First-principles data

Ga4Se3Te3 (Cm)
functional: HSE06 hybrid DFT
minimum nearest-neighbour distance: 2.351 Å

CrNi9Cu2 (P4/mmm), neutral antisite copper on the nickel sublattice (CuNi) (site 1 of 4), 48-atom cell, from the pure elements
functional: r2SCAN meta-GGA
defect formation enthalpy ΔH_f: 0.3 eV

ScHfRuCo(110) (P4mm), 6.7 Å film
functional: HSE06 hybrid DFT
remark: doubtful: it includes the strain energy of another functional's geometry
surface energy per unit area: 2.3 J m⁻²

Mg4Sc3Ag (P4/mmm), (110) surface, 4.9 Å film
functional: HSE06 hybrid DFT
electronic density of states near the Fermi level (within about 0.2 eV): 0.917 states/eV per atom

IrRh2Co4(100) (C2/m), 4.2 Å film
functional: DFT-LDA
remark: doubtful: it includes the strain energy of another functional's geometry
surface energy per unit area: 3.0 J m⁻²

LiSb3O4Cl2 (Amm2)
functional: GGA-PBEsol
reciprocal of the direction-averaged inverse hole effective mass: 0.834 mₑ
isotropic shear modulus μ (Hill approximation): 27.06 GPa
modulus of elasticity (Hill average): 69.86 GPa
Poisson's ratio from the Hill-averaged bulk and shear moduli: 0.291
polycrystalline longitudinal elastic wave velocity v_l: 4.194 km s⁻¹

Zr3N4(11-20) (R-3m), 5.1 Å film
functional: HISS
remark: doubtful: it includes the strain energy of another functional's geometry
surface energy per unit area: 2.5 J m⁻²

Nb3Rh (Fm-3m), (110) surface, 9.0 Å film
functional: r2SCAN+SOC
surface energy per unit area: 2.4 J m⁻²

HgO (P3221), Ge substituting for Hg, 1 in 12
functional: DFT-LDA
remark: doubtful: it includes the strain energy of another functional's geometry
substitution energy E_sub: -2.3 eV

ScCuIn(10-10) (P-62m), 19.0 Å film
functional: vdW-DF2
remark: doubtful
electronic density of states near the Fermi level (within about 0.2 eV): 0.623 states/eV per atom

Cd5ZnS5Te (P3m1), silver substituting for cadmium (AgCd) (site 3 of 5), 1 in 20
functional: HSE06 hybrid DFT
remark: doubtful
net μ_spin per cell: 0.000 μB
largest single-site spin moment (m_max): 0.000 μB

Zr4C2TeSe (P-6m2), Ti substituting for Zr (site 1 of 2), 1 in 16
functional: r2SCAN meta-GGA
unit cell dimension a: 3.509 Å
c-axis length: 12.89 Å
doped-site bond distance d_avg, averaged over the 3 nearest neighbours: 2.244 Å
change in cell volume per atom: -1.000 %